A (10$\bar{1}$0) slab of Sr$_{2}$MgS$_{3}$ (P$\bar{3}$m1) (10.5 Å thick layer) was studied in TASK, where its theoretical E$_{g}$ equals 3.16 eV.